## PH$_{2}$/RuAl(110) with mixed Al/Ru termination
rev-vdW-DF2 results
nearest-neighbour P_ads–Ru_surf distance: 2.32 Å
nearest-neighbour P_ads–Al_surf distance: 2.85 Å
P–H bond distance in the adsorbate: 1.43 Å